Simulation summary

Task: estimate the PET-OMAD-S (machine-learned potential) result for MoAl2 in I41/amd.
Answer: lowest optical-branch frequency at the BZ center (negative for an imaginary mode) 105.2 cm-1